compound & space group & system & theory & calculated band-gap energy [eV] \\
\hline
Mg2SeTe & I-42d & +2.4% biaxial strain in the (001) plane & vdW-DF-cx & 2.35 \\